DFT results

formula & symmetry & theory & remark & result \\
\hline
SrMg₂ZnIn & I4mm & r²SCAN & - & spectral position of the reflectivity minimum 440 nm; reflectance at the local minimum of the reflection spectrum 49 % \\
VPO₄ & P6₃mc & r²SCAN+U shifted to the HSE06 gap & - & long-wavelength refractive index 1.50; high-frequency dielectric constant 2.26; optical constant n at 589 nm 1.53; Δn (long-wavelength limit) 0.002; optical anisotropy Δn (589 nm) 0.004; Abbe number 26 \\
Sn4Bi & P21/c & r²SCAN+rVV10 & - & atomic volume 28.6 A^3/atom \\
Y2SiAs & Cmcm & r²SCAN & - & occupied As 4p band centre relative to EF -2.72 eV \\
MgTi₂Ni₃ & P4/mmm & r²SCAN & metallic, and in good metals electrons carry most of the heat & Pugh's ratio B/G 2.32; longitudinal sound velocity vL 5.66 km/s; shear wave velocity 2.96 km/s; Debye-averaged speed of sound 3.31 km/s; Debye temperature θD 410 K; κL,min 1.1 W/mK \\
ScGa₇N₈ & Cm & r²SCAN & - & electron occupation of the 2p subshell per nitrogen atom 4.3; centre of gravity of the occupied N 2p states with respect to the top of the valence band -2.36 eV \\
AgTaO₂F₂ & P2₁/m & r²SCAN & - & elastic constant C44 11.8 GPa; elastic constant C55 18.2 GPa; elastic constant C66 27.2 GPa; elastic constant C15 7.6 GPa; elastic constant C25 10.6 GPa; elastic constant C35 18.0 GPa \\
Rb₂SrThSe₄ & P2/m & r²SCAN+rVV10 & - & electron density-of-states effective mass 0.96 m_e; effective density of states in the conduction band at 300 K 2.4e+19 cm^-3; energy difference between the first and second conduction bands 0.81 eV; hole effective mass 1.1 m_e; mdh* 1.8 m_e; effective density of states at the valence band edge at 300 K 5.9e+19 cm^-3 \\
Ti5AlPb2 & I4/mcm & r²SCAN & - & largest sphere-integrated spin magnetisation 0.66 μB; energy of the lowest competing magnetic order relative to the lowest altermagnetic order -10 meV per magnetic atom \\
HfTi2AlN & P4/mmm & r²SCAN & - & formation energy from the elements -1.00 eV atom⁻¹ \\
MgZrIr2 & P4/mmm & r²SCAN & - & average Bader volume per Mg atom 5.1 Å^3; average Bader volume per Zr atom 11.7 Å^3; average Bader volume per Ir atom 24.3 Å^3 \\
GdTl & P4/mmm & r²SCAN & - & reflectance (λ = 450 nm) 52 %; reflectance (λ = 550 nm) 54 %; reflectance (λ = 633 nm) 51 %; reflectance (λ = 650 nm) 51 % \\